First-principles data

In₈Cd₄Pt₅ in Amm2 by DFT-r2SCAN => volume 22.7 Å³ per atom
PCl5 in P4/nmm by DFT-HSE06 => theoretical band gap 3.71 eV